We ran r2SCAN+U+rVV10 on KMnSnCl5 (space group C2/c) and found that its energy offset ΔE to the next same-spin valence band is 0.42 eV. We ran r²SCAN on HfNiSr2S5 (space group Cmc21) and found that its energy offset ΔE to the next same-spin valence band is 0.10 eV. We ran r2SCAN+U on RaFe2(P2O7)2 (space group P-1) and found that its energy offset ΔE to the next same-spin valence band is 0.00 eV. We ran r2SCAN+U on InMoOF2 (space group P4/mmm) and found that its energy offset ΔE to the next same-spin valence band is 0.00 eV. When TaCoCa2O6 (space group P21/m) is calculated with r2SCAN+U, the energy offset ΔE to the next same-spin valence band is 0.00 eV. When PaLiRbCl6 (space group P-31c) is calculated with r2SCAN+rVV10, the energy offset ΔE to the next same-spin valence band is 0.00 eV. When MoFeCl6 (space group P-31c) is calculated with r2SCAN+U+rVV10, the energy offset ΔE to the next same-spin valence band is 0.04 eV. When NbTi2MnO8 (space group Cmmm) is calculated with r2SCAN+U, the energy offset ΔE to the next same-spin valence band is 0.63 eV. We ran r2SCAN+U on WNiDyNaO6 (space group P21) and found that its energy offset ΔE to the next same-spin valence band is 0.00 eV. We ran r²SCAN on PdTlFr2F6 (space group Fm-3m) and found that its energy offset ΔE to the next same-spin valence band is 1.56 eV. When FeSr4SbO8 (space group Cmmm) is calculated with r2SCAN+U, the energy offset ΔE to the next same-spin valence band is 0.37 eV. We ran r2SCAN+U+rVV10 on NiCdRbCl6 (space group C2) and found that its energy offset ΔE to the next same-spin valence band is 0.00 eV. When Mn2SnF6 (space group P-31m) is calculated with r2SCAN+U, the energy offset ΔE to the next same-spin valence band is 0.10 eV. When CoKAsO4 (space group R-3) is calculated with r2SCAN+U, the energy offset ΔE to the next same-spin valence band is 0.00 eV. When RuIn3Rb3O8 (space group R-3m) is calculated with r²SCAN, the energy offset ΔE to the next same-spin valence band is 0.57 eV. We ran r2SCAN+rVV10 on PuCe3K4S8 (space group R-3m) and found that its energy offset ΔE to the next same-spin valence band is 0.00 eV and its energy separation between the spin-up and spin-down valence-band maxima is 0.05 eV. When RbLi2RuCl8 (space group P-1) is calculated with r2SCAN+rVV10, the energy offset ΔE to the next same-spin valence band is 0.30 eV. When Ru7Ba2O18 (space group P-1) is calculated with r²SCAN, the energy offset ΔE to the next same-spin valence band is 0.00 eV. When RhCs4O4 (space group I4/m) is calculated with r2SCAN+rVV10, the energy offset ΔE to the next same-spin valence band is 0.40 eV. We ran r2SCAN+rVV10 on MnMg4Te4Se (space group I-4) and found that its energy offset ΔE to the next same-spin valence band is 0.00 eV. We ran r²SCAN on Na3Cd2NpS6 (space group C2/m) and found that its energy offset ΔE to the next same-spin valence band is 0.11 eV. We ran r2SCAN+U on FeLiGe2O6 (space group C2/c) and found that its energy offset ΔE to the next same-spin valence band is 0.00 eV. We ran r2SCAN+U+rVV10 on InMnCaCl5 (space group C2/c) and found that its energy offset ΔE to the next same-spin valence band is 0.27 eV. We ran r²SCAN on TaK2F6 (space group P42/mnm) and found that its energy offset ΔE to the next same-spin valence band is 0.00 eV.